Relaxed structures from a DFT study of Be on Al's site at the Al core of the 90° Shockley partial in AlAs (F-43m)

They can include metastable forms and reference structures, such as a clean host or a free molecule. Learned potentials proposed many of the starting structures, and made any amorphous part.

The defect in the dipole's cell (Al287As288Be, charge -1), relaxed in r2SCAN:
576
Lattice="19.6482 -19.728 0.0167 22.0094 19.728 -0.0284 0 0 16.0645" pbc="T T T"
Al 22.753 -16.026 0.021
As 15.682 -13.554 0.01
As 22.639 -13.563 0.007
Al 18.013 -12.732 0.01
Al 24.936 -12.71 0.007
As 10.991 -10.26 0.023
As 17.981 -10.269 0.007
Al 20.307 -9.452 0.006
Al 27.217 -9.475 0.001
As 20.343 -6.988 0.006
As 27.231 -7.013 0.004
Al 22.663 -6.163 0.003
Al 29.538 -6.226 0.024
Al 8.613 -6.111 0.018
As 29.604 -3.753 0.019
As 36.276 -3.799 -0.007
As 8.521 -3.657 0.02
As 22.795 -3.697 0
Al 3.817 -2.856 0.011
Al 18.211 -2.867 0.001
As 18.582 -0.425 -0.006
Al 1.105 0.419 0.014
Al 7.933 0.416 0.043
As 35.474 2.835 0.009
As 21.195 2.876 -0.005
As 14.39 3.026 -0.006
Al 23.522 3.715 -0.007
Al 37.803 3.711 -0.015
Al 16.672 3.757 0.003
As 30.653 6.122 0.039
As 16.752 6.2 0.009
As 23.636 6.174 -0.001
Al 12.154 6.967 -0.013
Al 19.045 7 0.001
Al 25.964 6.993 0.005
Al 32.991 6.98 0.004
As 12.152 9.414 -0.009
As 19.066 9.453 0.007
As 26.001 9.456 0.001
Al 14.451 10.207 0.03
Al 21.364 10.283 -0.003
Al 28.328 10.288 0.012
As 21.323 12.744 -0.007
As 28.301 12.752 -0.005
Al 16.717 13.478 -0.002
Al 23.63 13.571 -0.011
As 23.513 16.03 -0.024
Al 18.882 16.829 -0.023
As 3.438 -0.412 0.073
Al 30.635 3.639 0.099
As 14.428 12.658 0.074
Al 31.919 -3.024 0.231
Al 13.949 0.632 0.265
As 32.475 -0.613 0.744
Al 11.621 0.69 1.39
As 34.777 -0.618 1.751
As 12.26 -3.568 1.863
As 28.851 -0.475 1.943
Al 24.373 0.428 1.935
As 16.979 -16.841 2.012
Al 19.298 -16.014 2.017
As 19.178 -13.557 2.015
As 26.076 -13.534 1.99
Al 14.482 -12.755 2.02
Al 21.495 -12.741 2.015
As 14.477 -10.274 2.014
As 21.455 -10.279 2.011
As 28.341 -10.303 2.002
Al 23.766 -9.455 2.012
Al 30.649 -9.539 2.015
Al 9.83 -9.389 2.035
Al 16.817 -9.444 2.017
As 30.642 -7.099 2.016
As 16.858 -6.975 2.021
As 23.791 -6.995 2.009
As 9.843 -6.899 2.024
Al 19.197 -6.159 2.015
Al 26.102 -6.193 2.007
Al 12.194 -6.048 1.954
As 5.033 -3.664 2.026
As 19.333 -3.696 2.019
As 26.198 -3.726 2.001
Al 35.148 -3.051 2.018
Al 21.672 -2.86 2.004
Al 28.503 -2.937 2.018
Al 14.701 -2.807 1.988
As 22.024 -0.409 1.987
Al 17.537 0.41 2.031
Al 39.321 0.434 1.969
As 4.253 2.875 2.006
As 17.763 2.871 2.008
As 24.695 2.879 1.992
As 10.897 2.97 2.039
Al 34.199 3.592 2.021
Al 6.538 3.739 2.012
Al 20.063 3.703 2.008
Al 27.06 3.685 2.002
Al 13.172 3.777 1.978
As 34.15 6.088 2.003
As 13.289 6.22 2.012
As 20.177 6.164 2.009
As 27.142 6.154 2.009
Al 8.743 6.97 2.001
Al 15.589 6.976 2.016
Al 22.484 7 2.008
As 15.609 9.424 2.033
As 22.522 9.463 2.007
As 29.516 9.454 2.021
Al 17.901 10.247 2.016
Al 24.838 10.294 2.008
As 17.865 12.704 2.017
As 24.811 12.758 2.001
Al 20.154 13.546 2.002
Al 27.133 13.602 2.005
As 20.036 16.006 1.987
Al 22.325 16.851 1.983
As 21.987 19.306 1.984
Al 32.93 -6.317 2.124
Al 7.36 -2.774 2.062
As 15.264 -0.416 2.063
Al 4.653 0.43 2.057
Al 29.487 6.969 2.05
As 7.027 -0.331 2.185
As 31.766 2.785 2.154
As 32.89 -3.876 2.266
Al 31.08 0.413 2.478
As 11.787 -0.374 3.678
Al 11.204 -2.738 3.931
As 38.113 -0.424 3.918
Al 27.703 0.417 3.899
Al 35.737 0.419 3.888
As 20.448 -16.85 4.023
Al 22.758 -16.029 4.026
As 15.68 -13.563 4.022
As 22.637 -13.57 4.02
Al 24.945 -12.756 4.013
Al 18.011 -12.739 4.021
As 10.993 -10.269 4.035
As 17.983 -10.276 4.02
As 24.889 -10.298 4.015
Al 20.308 -9.457 4.018
Al 27.197 -9.509 4.008
Al 13.319 -9.393 4.015
As 27.187 -7.063 4.015
As 20.346 -6.995 4.017
As 13.339 -6.905 3.994
Al 29.5 -6.348 4.023
Al 22.663 -6.165 4.015
Al 15.7 -6.117 4.027
Al 8.686 -5.994 4.034
As 29.492 -3.924 4.009
As 36.281 -3.777 4.048
As 15.804 -3.652 4.036
As 22.789 -3.704 4.01
As 8.717 -3.483 4.039
Al 3.795 -2.867 4.025
Al 25.106 -2.881 4.005
Al 18.185 -2.849 4.023
As 3.444 -0.419 4.016
As 25.404 -0.423 3.976
Al 1.127 0.424 3.997
Al 14.082 0.401 4.038
Al 20.917 0.422 4.027
As 28.214 2.842 4.033
As 14.312 2.868 3.963
As 21.209 2.876 4.012
As 35.453 2.862 4.009
As 7.726 3.074 3.992
Al 16.604 3.682 4.006
Al 23.535 3.711 4.004
Al 37.799 3.704 3.986
Be 9.864 3.807 3.954
As 9.859 6.081 3.957
As 16.718 6.143 4.02
As 23.649 6.176 4.011
Al 12.103 6.975 4.007
Al 19.017 6.968 4.015
Al 25.977 7.005 4.014
Al 32.992 6.969 4.019
As 12.141 9.426 4.017
As 19.052 9.427 4.018
As 26.024 9.478 4.012
Al 14.45 10.189 4.047
Al 21.351 10.268 4.015
Al 28.354 10.329 4.021
As 21.314 12.729 4.009
As 28.362 12.814 4.008
Al 16.715 13.49 4.033
Al 23.62 13.561 4.005
As 23.497 16.018 3.993
Al 18.878 16.849 3.985
As 18.577 -0.408 4.078
As 30.649 6.115 4.082
As 14.444 12.631 4.091
Al 30.622 3.632 4.15
Al 31.702 -3.049 4.269
Al 8.059 0.661 4.269
As 31.189 -0.627 4.802
Al 10.375 0.661 5.377
As 28.877 -0.621 5.78
As 10.9 3.021 5.809
As 34.805 -0.482 5.927
Al 39.302 0.422 5.936
Al 8.745 6.963 5.932
As 16.96 -16.851 6.024
Al 19.286 -16.025 6.029
As 19.169 -13.565 6.031
As 26.074 -13.536 6.033
Al 14.516 -12.717 6.031
Al 21.489 -12.749 6.027
As 21.447 -10.287 6.028
As 28.342 -10.305 6.011
As 14.494 -10.248 6.019
Al 23.757 -9.466 6.019
Al 30.644 -9.519 6.038
Al 9.831 -9.393 6.042
Al 16.83 -9.436 6.026
As 16.871 -6.975 6.021
As 23.776 -7.008 6.025
As 9.842 -6.903 6.038
Al 19.206 -6.159 6.024
Al 26.087 -6.223 6.024
Al 12.191 -6.05 6.023
As 26.159 -3.767 6.022
As 5.011 -3.694 6.024
As 19.342 -3.701 6.02
As 12.25 -3.566 6.024
Al 28.466 -3.043 6.005
Al 21.679 -2.866 6.021
Al 35.123 -2.949 6.037
Al 7.325 -2.788 6.026
As 22.04 -0.417 6.027
Al 24.355 0.44 6.004
As 4.243 2.878 6.015
As 17.74 2.865 6.018
As 24.68 2.889 6.019
Al 6.538 3.735 5.975
Al 13.199 3.708 5.968
Al 20.053 3.692 6.015
Al 27.031 3.708 6.019
As 13.284 6.169 5.994
As 20.171 6.156 6.022
As 27.133 6.171 6.028
As 34.198 6.166 6.026
Al 15.578 6.96 6.028
Al 22.48 6.989 6.018
As 22.518 9.452 6.02
As 29.512 9.469 6.036
Al 17.901 10.232 6.027
Al 24.834 10.281 6.019
As 17.875 12.685 6.028
As 24.801 12.742 6.012
Al 20.156 13.552 6.015
Al 27.122 13.581 6.01
As 20.037 16.016 5.997
Al 22.327 16.859 5.999
As 22.003 19.317 5.973
As 30.64 -7.074 6.052
Al 32.939 -6.309 6.109
Al 14.663 -2.787 6.063
As 6.756 -0.396 6.093
Al 4.484 0.418 6.061
Al 17.372 0.419 6.072
Al 34.276 3.702 6.051
Al 29.475 6.991 6.065
As 15.606 9.412 6.051
As 32.907 -3.864 6.197
As 14.99 -0.345 6.186
As 31.944 2.837 6.174
Al 32.593 0.456 6.489
As 10.231 -0.387 7.672
Al 10.838 -2.761 7.934
Al 27.942 0.421 7.916
Al 35.961 0.399 7.888
Al 9.903 3.751 7.895
As 20.444 -16.851 8.037
Al 22.753 -16.026 8.032
As 15.682 -13.554 8.042
As 22.64 -13.563 8.036
Al 18.013 -12.732 8.041
Al 24.936 -12.711 8.02
As 17.981 -10.268 8.039
As 24.901 -10.257 8.03
Al 20.307 -9.451 8.036
Al 27.217 -9.476 8.015
Al 13.327 -9.42 8.032
As 20.343 -6.987 8.038
As 27.231 -7.014 8.032
As 13.368 -6.948 8.009
Al 22.663 -6.163 8.034
Al 8.613 -6.111 8.049
Al 15.72 -6.142 8.033
As 36.276 -3.799 8.025
As 8.52 -3.657 8.047
As 15.852 -3.688 8.028
As 22.795 -3.697 8.032
Al 3.817 -2.856 8.04
Al 18.212 -2.867 8.033
Al 25.117 -2.868 8.024
As 18.583 -0.425 8.026
As 25.561 -0.419 7.953
As 38.263 -0.433 7.975
Al 1.104 0.419 8.045
Al 20.899 0.424 8.014
As 35.475 2.835 8.042
As 7.633 2.885 8.001
As 21.195 2.876 8.027
As 28.244 2.862 8.005
As 14.384 3.015 7.999
Al 23.522 3.715 8.026
Al 37.803 3.712 8.017
Al 16.667 3.752 8.025
As 9.85 6.202 7.975
As 16.75 6.195 8.037
As 23.636 6.174 8.031
Al 12.154 6.967 8
Al 19.043 6.998 8.032
Al 25.964 6.993 8.037
Al 32.991 6.98 8.037
As 12.152 9.414 8.019
As 19.065 9.452 8.038
As 26.001 9.456 8.033
Al 21.363 10.282 8.029
Al 28.328 10.288 8.044
As 21.323 12.743 8.024
As 28.301 12.752 8.027
Al 16.717 13.478 8.03
Al 23.63 13.571 8.021
As 23.513 16.03 8.008
Al 18.882 16.829 8.01
As 10.991 -10.26 8.055
Al 29.538 -6.226 8.053
As 29.604 -3.753 8.05
As 3.438 -0.412 8.102
Al 7.937 0.417 8.062
Al 30.635 3.639 8.132
As 30.653 6.121 8.071
Al 14.451 10.207 8.059
As 14.428 12.658 8.106
Al 31.919 -3.024 8.262
Al 13.972 0.617 8.286
As 32.475 -0.613 8.775
Al 11.647 0.611 9.396
As 34.777 -0.617 9.783
As 12.259 -3.568 9.891
As 10.961 2.938 9.935
As 16.981 -16.84 10.044
Al 19.301 -16.014 10.046
As 19.178 -13.557 10.046
As 26.068 -13.528 10.02
Al 21.495 -12.74 10.042
As 14.478 -10.274 10.047
As 21.456 -10.279 10.042
As 28.337 -10.284 10.028
Al 23.765 -9.455 10.04
Al 30.652 -9.535 10.039
Al 16.817 -9.444 10.049
As 30.642 -7.096 10.048
As 23.791 -6.995 10.04
Al 19.197 -6.159 10.047
Al 26.102 -6.195 10.036
Al 12.194 -6.049 9.985
As 26.198 -3.728 10.032
Al 21.672 -2.86 10.037
Al 28.503 -2.937 10.049
Al 14.703 -2.811 10.02
As 28.851 -0.475 9.975
As 22.024 -0.409 10.02
Al 24.373 0.428 9.968
Al 39.321 0.434 10.001
As 4.232 2.871 10.029
As 17.76 2.871 10.035
As 24.695 2.879 10.024
Al 20.062 3.704 10.038
Al 27.06 3.685 10.035
Al 6.502 3.751 9.985
Al 13.228 3.787 9.996
As 34.151 6.088 10.035
As 13.292 6.227 10.034
As 20.177 6.164 10.041
As 27.142 6.154 10.041
Al 8.721 6.999 9.98
Al 15.597 6.98 10.045
Al 22.484 7 10.04
As 22.521 9.463 10.039
Al 17.903 10.248 10.047
Al 24.838 10.294 10.04
As 17.866 12.705 10.048
As 24.81 12.758 10.033
Al 20.155 13.547 10.034
Al 27.133 13.601 10.036
As 20.037 16.007 10.019
Al 22.325 16.852 10.015
As 21.988 19.306 10.016
Al 14.483 -12.755 10.052
Al 9.83 -9.389 10.067
As 16.858 -6.975 10.054
As 9.843 -6.899 10.055
As 5.032 -3.665 10.058
As 19.333 -3.695 10.052
Al 35.148 -3.05 10.05
Al 7.361 -2.781 10.089
As 15.272 -0.419 10.099
Al 4.651 0.427 10.084
Al 17.544 0.409 10.066
Al 34.2 3.592 10.053
Al 29.487 6.969 10.082
As 15.61 9.427 10.064
As 29.516 9.454 10.053
Al 32.931 -6.315 10.155
As 7.03 -0.336 10.207
As 31.766 2.785 10.187
As 32.89 -3.875 10.298
Al 31.08 0.413 10.51
As 11.793 -0.381 11.714
Al 27.703 0.416 11.931
Al 35.738 0.419 11.92
Al 24.937 -12.749 12.045
As 24.887 -10.295 12.047
Al 27.193 -9.505 12.041
Al 13.319 -9.393 12.047
As 27.186 -7.061 12.048
As 20.347 -6.995 12.05
As 13.339 -6.904 12.027
Al 22.663 -6.166 12.047
As 29.492 -3.924 12.041
As 22.789 -3.704 12.043
Al 25.107 -2.883 12.038
Al 11.206 -2.75 11.963
As 3.446 -0.417 12.048
As 25.404 -0.424 12.009
As 38.114 -0.422 11.951
Al 1.127 0.424 12.029
As 14.319 2.865 11.995
As 21.206 2.876 12.044
As 35.454 2.862 12.041
As 7.566 3.015 12.027
Al 16.615 3.683 12.038
Al 23.534 3.711 12.036
Al 37.801 3.704 12.018
Al 9.871 3.778 11.98
As 9.857 6.226 11.991
As 23.649 6.176 12.043
Al 12.154 7.006 12.039
Al 19.02 6.969 12.048
Al 25.977 7.005 12.046
As 12.148 9.447 12.049
As 26.023 9.477 12.044
Al 21.352 10.268 12.047
As 21.315 12.73 12.042
As 28.361 12.813 12.04
Al 23.621 13.561 12.038
As 23.498 16.019 12.025
Al 18.879 16.851 12.018
As 20.447 -16.85 12.055
Al 22.754 -16.025 12.058
As 15.681 -13.563 12.054
As 22.634 -13.569 12.053
Al 18.012 -12.739 12.053
As 10.993 -10.269 12.067
As 17.984 -10.276 12.052
Al 20.309 -9.457 12.05
Al 29.501 -6.347 12.056
Al 15.7 -6.117 12.06
Al 8.686 -5.997 12.067
As 36.282 -3.775 12.081
As 15.804 -3.651 12.071
As 8.715 -3.484 12.071
Al 3.796 -2.867 12.057
Al 18.186 -2.849 12.056
As 18.578 -0.407 12.115
Al 14.09 0.393 12.075
Al 20.918 0.422 12.061
As 28.214 2.841 12.065
As 16.719 6.144 12.052
As 30.649 6.115 12.114
Al 32.992 6.969 12.051
As 19.052 9.428 12.051
Al 14.461 10.199 12.079
Al 28.354 10.328 12.053
As 14.446 12.639 12.123
Al 16.719 13.494 12.065
Al 30.622 3.632 12.182
Al 31.702 -3.048 12.301
Al 8.052 0.617 12.304
As 31.189 -0.627 12.835
Al 10.37 0.609 13.429
As 28.877 -0.621 13.813
Al 28.467 -3.043 14.038
As 34.805 -0.481 13.959
Al 24.356 0.439 14.036
Al 39.303 0.423 13.969
As 10.973 2.942 13.982
Al 13.261 3.72 14.016
Al 20.052 3.692 14.049
As 13.287 6.176 14.035
Al 8.725 6.991 14.02
As 24.801 12.742 14.044
Al 20.156 13.552 14.048
Al 27.121 13.579 14.043
As 20.037 16.017 14.029
Al 22.328 16.859 14.031
As 22.004 19.318 14.005
As 16.962 -16.85 14.057
Al 19.289 -16.025 14.065
As 19.169 -13.565 14.065
As 26.066 -13.527 14.069
Al 14.517 -12.717 14.063
Al 21.488 -12.749 14.064
As 21.447 -10.287 14.061
As 28.339 -10.286 14.051
As 14.494 -10.247 14.051
Al 23.757 -9.465 14.055
Al 30.648 -9.514 14.078
Al 9.831 -9.393 14.075
Al 16.831 -9.436 14.059
As 30.64 -7.071 14.086
As 16.871 -6.975 14.054
As 23.776 -7.008 14.057
As 9.842 -6.903 14.072
Al 32.94 -6.307 14.143
Al 19.207 -6.159 14.057
Al 26.088 -6.224 14.059
Al 12.191 -6.05 14.057
As 26.159 -3.767 14.055
As 5.009 -3.696 14.057
As 19.342 -3.701 14.053
As 12.249 -3.565 14.06
Al 21.679 -2.866 14.054
Al 35.124 -2.948 14.07
Al 7.325 -2.798 14.064
Al 14.663 -2.784 14.097
As 6.753 -0.404 14.137
As 22.041 -0.418 14.06
Al 4.481 0.416 14.096
Al 17.368 0.42 14.109
As 4.223 2.877 14.057
As 17.738 2.867 14.055
As 24.68 2.889 14.051
Al 27.031 3.708 14.051
Al 34.276 3.702 14.083
Al 6.503 3.751 14.069
As 20.171 6.156 14.055
As 27.133 6.171 14.061
As 34.198 6.166 14.058
Al 15.587 6.964 14.063
Al 22.481 6.989 14.05
Al 29.475 6.991 14.097
As 15.607 9.415 14.085
As 22.517 9.452 14.053
As 29.511 9.469 14.068
Al 17.904 10.233 14.06
Al 24.834 10.28 14.052
As 17.875 12.686 14.061
As 32.908 -3.863 14.229
As 14.983 -0.339 14.229
As 31.944 2.837 14.206
Al 32.593 0.456 14.521
As 10.231 -0.386 15.732
Al 27.942 0.421 15.948
Al 35.961 0.399 15.92
As 13.368 -6.948 16.042
Al 10.841 -2.763 15.977
As 25.562 -0.419 15.986
As 38.263 -0.433 16.007
Al 20.898 0.424 16.046
As 7.634 2.885 16.05
As 28.244 2.862 16.037
Al 9.908 3.746 16.04
As 9.851 6.199 16.023
As 20.444 -16.851 16.075
As 24.901 -10.256 16.065
Al 13.327 -9.419 16.065
Al 15.72 -6.142 16.065
As 15.852 -3.687 16.061
Al 25.117 -2.867 16.057
